Calculated properties

crystal & space group & system & method & remark & result \\
\hline
rock-salt magnesium oxide & - & H$_\text{i}$-Ga$_\text{Mg}$ pair & r²SCAN & - & charge-state transition level (2+/0) referenced to the VBM 3.28 eV; charge-state transition level (0/2-) referenced to the VBM 5.46 eV \\
Ga$_4$HgP$_4$Se & R3m & point defect C$_\text{P}$, Wyckoff position 3a (0, 0, 0.84) & HSE & - & acceptor ionization energy (0/-) 0.05 eV; charge-state transition level (0/-) under the CBM 1.58 eV \\
SrSnP$_2$O$_8$ & C2/c & point defect Cl$_\text{O}$, Wyckoff position 8f (0.05, 0.28, 0.1) & HSE & - & charge-state transition level (+/-) referenced to the VBM 4.40 eV; charge-state transition level (+/-) under the CBM 1.43 eV \\
In$_7$GaO$_{12}$ (indium gallium oxide) & C2/c & point defect Mg$_\text{Ga}$ & HSE & further charges may be stable & charge-state transition level (+/0) referenced to the VBM 0.37 eV; donor ionization energy (+/0) 2.29 eV; acceptor ionization energy (0/-) 0.61 eV; charge-state transition level (0/-) under the CBM 2.04 eV \\